First-principles data

LDA predicts that VSnS2Se2 [Pm] has a magnetic moment per atom of 0.11 μB/atom.